First-principles data

1. TaWZr8 (P-1, triclinic): PET-OMat-S (machine-learned potential) (remark: doubtful: the cell and its end members may not have kept one structure) energy of mixing ΔE_mix (reference states: Zr4W and Zr4Ta, both in space group I4/m) -2.767 meV/atom